First-principles data

gas-phase dissociative electron attachment e⁻ + Hthd → (CH3)3CC(O)CHC(OH)C(CH2)(CH3)2 + H⁻, parent molecule: 2,2,6,6-tetramethyl-3,5-heptanedione (enol) by r²SCAN-D4//ωB97X-D3(BJ) (remark: not checked against measurements) -> 0 K thermochemical threshold energy 3.44 eV
gaseous SiH3F, name: fluorosilane by r²SCAN-D4//ωB97X-D3(BJ) (remark: this method's mean absolute error is over its lab check's limit) -> vertical ionization potential 12.28 eV
amorphous Si3N4 with 4.3 NH2 and 4.3 NH per nm², etch step (*N)3Si(NH2) + HF(g) + HF(g) → (*N)2SiF(NH2) + *NH + HF(g) (HF breaking the Si-N back bond, with a second HF as the proton's relay), site with one Si atom initially bonded to four N atoms (1.73, 1.73, 1.79, 1.79 Å), 1.16 nm² surface cell by rev-vdW-DF2//r²SCAN+rVV10 (remark: not checked against measurements; one patch of a glass that a learned potential made; one site of one small amorphous model; the surface is metastable, as it has a lower form) -> coadsorption energy of the two molecules before reaction (negative = bound) -1.71 eV, ΔE (separated reactants → separated products, best site) -1.93 eV
reaction Ir(C2H4)2(Cp)* + O* → Ir(cyclo[CCHCHCHCH])(C2H4)2* + OH* on Ir(211) by rev-vdW-DF2 (remark: this method missed its lab check) -> activation barrier with respect to the separately adsorbed reactants 1.08 eV
HF adsorbed on Mo(111) by detailed balance with unit sticking on optB88-vdW//rev-vdW-DF2 (remark: the same calculation in rev-vdW-DF2 missed its lab check on binding energies) -> log10 of the desorption rate constant in s⁻¹ at 200 °C 9.0, log10 of the desorption rate constant in s⁻¹ at 300 °C 9.9, log10 of the desorption rate constant in s⁻¹ at 400 °C 10.6
AlN (0001) growth surface, 2×2, with N adatoms and H surface coverage, reaction InCH3(g) → InCH3* (adsorption of a growth species), lateral cell area of 1.00 nm² by r²SCAN+rVV10 (remark: not checked against measurements; a bond of the slab itself opens) -> adsorption energy Ead (more negative means stronger binding) -1.52 eV
3C-SiC, Na atom occupying a C lattice site (Na_C), charge state +3, Na relaxed off-center by r²SCAN (remark: rough, as an atom is too loosely held to be harmonic) -> Na–C stretching force constant for the nearest C among the neighbors of Na and of its initial site 3.1 eV/Å², Na–Si stretching force constant for the nearest Si among the neighbors of Na and of its initial site 8.1 eV/Å², Na–Si stretching force constant for the 2nd to 3rd nearest Si atoms among the neighbors of Na and of its initial site 7.8 eV/Å², Na–C stretching force constant for the 2nd to 3rd nearest C atoms among the neighbors of Na and of its initial site 2.4 eV/Å², longitudinal spring constant between sodium and its 4th nearest silicon atom among the neighbors of its relaxed and initial positions 1.6 eV/Å²
a free-standing (-111) film of 5 cation layers cut from monoclinic (P21/c) ZrO2, with 3 NH3 taken up on each face per 44 Å² cell by r²SCAN+rVV10 (remark: not checked against measurements) -> mean Bader charge of the cations in cation layer 1, counted inward from the surface and averaged over the two faces 2.66 e, mean Bader charge of the cations in cation layer 2, counted inward from the surface and averaged over the two faces 2.67 e, mean Bader charge of the cations in cation layer 3, counted inward from the surface and averaged over the two faces 2.68 e
amorphous Ga2O3, O atom (bonded to 3 Ga; 2.58 Å from the defect) at an O vacancy holding one H (charge -1; as H on metal; the missing O was bonded to 4 Ga; nearest metals Ga at 1.9 Å, Ga at 2.1 Å, Ga at 2.2 Å, Ga at 2.3 Å and Ga at 3.2 Å) by r²SCAN (remark: such values missed their lab check; a learned potential made the glass; metals trap two of the electrons, and in HSE06 such forms are almost never as stable as charge +1) -> ¹⁷O quadrupole coupling C_Q (eQV_zz/h) 5.15 MHz, ηQ 0.30
reaction AlH(CH3)2* + RhCl(CO)2* → AlH(CH3)2Cl* + Rh(CO)2* on the Al/Rh-terminated RhAl(110) surface by RPBE//rev-vdW-DF2 (remark: a bond is so stretched that an adsorbate may be little more than its pieces; the barrier may be far too high, as the path may not begin at the reactant's lowest pose) -> activation barrier with respect to the separately adsorbed reactants 0.37 eV
amorphous HfO2 with 6.7 OH per nm², after adsorbing 6.7 HCl per nm², reaction HCl(g) → HCl(surface, split or whole), 1.20 nm² cell by r²SCAN+rVV10 (remark: not checked against measurements; a rebuilt layer, which a real surface needn't reach; one patch of a glass that a learned potential made) -> average reaction energy from zero to this coverage -1.12 eV, mean reaction energy between 5.0 nm⁻² and this coverage -0.58 eV
elementary step Si3H8* → SiH3SiHSiH3* + H* on the Ru/Si-terminated (110) surface of RuSi in the CsCl structure type by rev-vdW-DF2 (remark: this method missed its lab check; an adsorbate has partly split; the surface itself rearranges; it probably has a faster way to split) -> transition-state energy relative to the adsorbed reactant 0.67 eV
single gas-phase pair of neutral Mg and Rb atoms, collision treated classically, repulsive wall only, lowest state found, as a function of relative translational energy by scalar-relativistic r²SCAN (remark: not checked against measurements) -> momentum transfer cross-section σmt at a collision energy of 100 eV 3.74 Å², momentum transfer cross-section σmt at a collision energy of 300 eV 2.00 Å², momentum transfer cross-section σmt at a collision energy of 1000 eV 0.972 Å², momentum transfer cross-section σmt at a collision energy of 3000 eV 0.441 Å²
amorphous Al2O3 with 7.2 OH/nm², reaction SiH3Me → SiH2Me* + H* (SiH3Me = methylsilane), slab cell with a surface area of 1.11 nm² by r²SCAN+rVV10 (remark: one patch of a glass that a learned potential made; the slab has a lower form) -> dTS(Si–O) of the bond formed in the reaction 1.91 angstrom, dTS(H–Al) of the bond formed in the reaction 1.73 angstrom, Si–H separation at the saddle point for the bond that breaks 1.70 angstrom, lower bound on the imaginary frequency of the transition state 111 1/cm
a-GeO2, reaction Ge-O + H2 → Ge-H + H-O of one molecule with one Ge-O bond, single 1.77 Å bond picked for low TS energy, attacked Ge 4-fold coordinated by O, leaving O 2-fold coordinated by Ge, bond angle at that O 116° by rev-vdW-DF2 on r²SCAN+rVV10 geometries (remark: barely checked against measurements; a learned potential made the glass; probably about 0.2 eV too low, to judge by coupled cluster on molecules; reducing the cations instead may be far more favourable) -> transition state energy ETS (referenced to the free gas and pristine glass) 1.26 eV, activation energy Ea from the lowest-energy pre-reaction state at the bond 1.36 eV
H-transfer step from adsorbed CH3CH2I to the Cu(111) surface, CH3CH2I* → CH2CH2I* + H* by RPBE//rev-vdW-DF2 (remark: a reactant or product has no intact minimum; the reactant is unbound in this method, so this means little) -> transition-state energy relative to the adsorbed reactant 1.67 eV
hydrogenated amorphous silicon carbon nitride (SiCN:H) with 21 at.% H (model composition Si46N32C26H28), one H2 molecule, bottleneck of a single cell, ring of 6 Si + 4 C + 2 N, center 1.34 Å from nearest unperturbed host atom, min. contact H–H 1.66 Å by transition-state theory on r²SCAN+rVV10 (remark: not checked against measurements; the glass is a bond-switching model; for the intact gas, which may also react with the glass; uncertain by an order of magnitude or more; a real film may be far more permeable) -> decadic logarithm of the gas permeability coefficient in mol·m⁻¹·s⁻¹·Pa⁻¹ for that cell at infinite dilution and 25 °C -44.0, decadic logarithm of the gas permeability coefficient in mol·m⁻¹·s⁻¹·Pa⁻¹ for that cell at infinite dilution and 200 °C -32.8, decadic logarithm of the gas permeability coefficient in mol·m⁻¹·s⁻¹·Pa⁻¹ for that cell at infinite dilution and 400 °C -27.1
zinc-blende SiGe in F-43m, interstitial Si, an ordered alloy, charge +1, spin 1/2, about C1 symmetry, nucleus: Si with 4 Si at 2.34 to 2.41 Å and 1 Ge at 2.74 Å, part of the defect, 2.41 Å from the atom with the most spin by r²SCAN on HSE06 geometries (remark: this charge is never the stable one; sensitive to the k-mesh; the isotropic part lacks core polarization) -> ²⁹Si isotropic hf coupling (Axx + Ayy + Azz)/3 3.44 MHz, anisotropic ²⁹Si hyperfine constant b (A∥ = a + 2b) 1.93 MHz
wz-GaN with a cation-site B concentration of 8.33%, (0001) thin film under 0% biaxial strain, one quasirandom Ga44B4N48 supercell, monodomain state by GGA-PBEsol (remark: not checked against measurements) -> stress-form piezoelectric constant (e33) 0.62 C/m2, stress-form piezoelectric constant (e31) -0.39 C/m2, stress-form piezoelectric constant (e15) -0.26 C/m2, effective e31 of a clamped film -0.54 C/m2
W2N in I4_1/amd, Ta interstitial migration by optB86b-vdW on r²SCAN geometries (remark: not checked against measurements; the host's order may not be its lowest) -> true interstitial energy above the ground-state configuration on a host lattice site 1.10 eV
a-InGaZnO (In:Ga:Zn = 1:3:2), Ga atom (bonded to 3 O and 1 H; to 4 O without the defect; 1.71 Å from the defect) at an O vacancy holding one H (charge +1; as H on metal; the missing O was bonded to 3 Ga; nearest metals Ga at 1.7 Å, Ga at 1.9 Å, Ga at 2.0 Å, Zn at 3.5 Å and Zn at 3.5 Å) by HSE06 on r²SCAN geometries (remark: such values missed their lab check; a learned potential made the glass) -> C_Q(⁷¹Ga) 35.2 MHz
ZB InP, Ti atom occupying an In lattice site (Ti_In), in the q = +1 charge state by HSE06 (partly with r²SCAN force constants) + T-matrix (remark: not checked against measurements; the defect's scattering is probably a little low; a weak resonance can come from the cell's size) -> phonon-scattering resonance frequency f_res 3.0 THz
amorphous indium-zinc oxide (1:3 In:Zn), O atom (bonded to 1 In and 3 Zn; 3.96 Å from the defect) at interstitial H (charge -1; as H on metal; nearest metals Zn at 1.6 Å, Zn at 1.9 Å, In at 2.7 Å, Zn at 2.9 Å and Zn at 2.9 Å) by r²SCAN (remark: not checked against measurements; a learned potential made the glass; usually not the lowest form at this charge; includes a lasting rearrangement of the glass; without the cell's charged background, about 0.2 eV higher per unit of positive charge; with the core hole its sign may differ) -> initial-state O 1s core-level binding energy shift relative to the O average in the defect-free film 0.54 eV, initial-state O 1s core-level shift (CLS) from the same atom's binding energy in the pristine structure -0.05 eV
oxygen vacancy close to the interface between amorphous Al2O3 and (-201) β-Ga2O3, 1.9 Å from interface 2 in a-Al2O3, coordinated by 3 Al by HSE (remark: one site in one model; a metastable level; this method missed its lab check; includes rebonding) -> vertical level above valence band of β-Ga2O3 (charge 0 to +1) 2.15 eV, relaxation energy after the vertical transition from charge 0 to +1 1.82 eV, total mass-weighted displacement, +1/0 8.6 amu^½ Å